Computed values

Formula; Symmetry; Case; Functional; Remark; Result
ordered Mo₀.₅W₀.₅O₃; P4/n; -; GGA-PBEsol; doubtful: the cell and its end members may not have kept one structure; energy relative to the composition-weighted average of WO₃ and MoO₃ in their P4/ncc forms 4.554 meV/atom
Sr₃SSe₂; P3̄m1; uniaxial [11̄00] strain of +1%, laterally clamped; LAK; -; "strain energy 0.621 meV/atom; axial stress under uniaxial loading (tensile positive) 0.873 GPa"